Calculations on the copper zinc antimonide CuZnSb [#63] with rVV10 yield an incompressibility of 43 GPa.